DFT results

According to optB88-vdW, LaCuAl2Ga (Fmm2) (remark: doubtful: it includes the strain energy of another functional's geometry) has a mixing energy relative to LaCuGa$_3$ and LaCuAl$_3$ in the I4mm structure of -40.69 meV per atom.
According to optB88-vdW, Al$_5$Cu$_2$GaLa$_2$ (Amm2, #38) (remark: doubtful: it includes the strain energy of another functional's geometry) has a mixing energy relative to LaCuGa$_3$ and LaCuAl$_3$ in the I4mm structure of -19.16 meV per atom.